compound	symmetry	case	functional	remark	result
Mg4Sc5Ni	P4/mmm	-	r2SCAN meta-GGA	-	formation energy from the elements -0.13 eV per atom
HfTiS₂Se₂	C2/m	two-dimensional (2D) nanosheet, 1-layer-thick film	SCAN+rVV10	-	VBM depth below vacuum 5.83 eV
Ti2RhSi2	P4/mbm	-	r2SCAN meta-GGA	-	density of electronic states g(E) within roughly 0.4 eV on either side of the Fermi level 0.500 states/eV per atom
MgWRh₂	P4/mmm	(110)-oriented surface, 10.1 Å slab	GGA-PBEsol	-	work function 4.47 eV
WPd₅Cu₄	P4/mmm	-	GGA-PBEsol	-	density of electronic states g(E) within roughly 0.2 eV on either side of the Fermi level 0.641 states/eV per atom; G_VRH 69.40 GPa; polycrystalline Young's modulus (Hill) 186.7 GPa; C11 294.9 GPa; C12 134.7 GPa; C13 184.4 GPa
AgCu₃	P4/mmm	-	GGA-PBEsol	-	average volume per atom 12.7 Å3/atom
Pd₂Ag₂Al	I4/mmm	-	HSE06 hybrid DFT	-	calculated electronic band gap 0.00 eV
Pb₆S₂SeTe₃	C2	neutral tellurium vacancy (VTe) (site 1 of 3), supercell size: 36 atoms	r2SCAN meta-GGA	-	calculated width of the largest electronic gap close to E_F 0.470 eV; calculated occupied-unoccupied gap 0.470 eV
ordered Sn₀.₁₂₅Ge₀.₇₅Si₀.₁₂₅	Cm	neutral germanium vacancy (VGe) (site 6 of 6), 32-atom host supercell, chemical potentials taken from the elemental phases	GGA-PBEsol	-	formation enthalpy 2.31 eV
LuSBr	Pmmn	As substituting for S, 1 in 8	rVV10	-	energy of substitution 3.51 eV
BeAg₂SnSe₄	I4̄	(100)-oriented surface, 5.9 Å slab	HSE06 hybrid DFT	-	calculated min. direct gap 0.790 eV
hexagonal tungstic oxide	P6₃/mcm	phosphorus atom occupying an oxygen lattice site (PO) (next to 1 W), substitution level 1/18	GGA-PBEsol	doubtful: the cell isn't fully relaxed	energy of substitution 5.78 eV
Sc₂Ta₃C₄	C2/m	(001)-oriented surface, 13.7 Å slab	HSE06 hybrid DFT	-	work function 2.60 eV
Sr₂PdZn₅	P2₁/m	gallium atom occupying a zinc lattice site (GaZn) (3-fold site), substitution level 1/20	r2SCAN meta-GGA	-	energy of substitution -0.37 eV
Ir₅AuZn₆	Immm	neutral gold on the iridium site (AuIr) (site 1 of 3), supercell size: 24 atoms	GGA-PBEsol	-	density of electronic states g(E) within roughly 0.4 eV on either side of the Fermi level 0.399 states/eV per atom
Fe₂Al	I4/mmm	-	SevenNet-l3i5 (machine-learned potential)	-	formation energy from the elements -0.31 eV per atom